First-principles data

orthorhombic LaAg$_{2}$ (space group Imma), r2SCAN-relaxed structure, a < b < c by LAK => average Fermi velocity 4.46 ×10⁵ m/s
hexagonal CaNi$_{2}$Zn$_{3}$ (space group P6/mmm), r2SCAN-optimized geometry by DFT (PBEsol) => average Fermi velocity 5.15 ×10⁵ m/s
CaAu (space group Cmcm), r2SCAN structure, axes a < c < b by r2SCAN meta-GGA => average Fermi velocity 6.79 ×10⁵ m/s
hexagonal WRh$_{3}$ (space group P6$_{3}$/mmc), r2SCAN-optimized geometry by LAK => average Fermi velocity 4.24 ×10⁵ m/s